Simulation summary

PET-OMat-S (machine-learned potential) run on Ru3Ir3Co (R3m) finished: K0 = 285 GPa
GGA-PBEsol run on V4Pd (Fmmm) finished: K0 = 205 GPa
r²SCAN run on Ti3Fe5RuSi3 (Imm2) finished: K0 = 252 GPa
GGA-PBEsol run on TiMo3N4 (P63/mmc) finished: K0 = 358 GPa
Stillinger-Weber (force field) run on ordered Zn0.25Cd0.25Hg0.5Te (Cm) finished: K0 = 45 GPa
SevenNet-0 (machine-learned potential) run on Ag4CuPd5 (Amm2) finished: K0 = 121 GPa
MEAM (force field) run on MnCo3 (P-6m2) finished: K0 = 184 GPa
SevenNet-0 (machine-learned potential) run on HfNi3Ge2 (P63/mmc) finished: K0 = 158 GPa
GGA-PBEsol run on NaAgZnSnS4 (I-4) finished: K0 = 51 GPa
GGA-PBEsol run on MnCoGe (P-62m) finished: K0 = 172 GPa
rVV10 run on Ta2ReS5Se (Cm) finished: K0 = 54 GPa
HISS run on LaYSc2Zn2In2 (P-4m2) finished: K0 = 63 GPa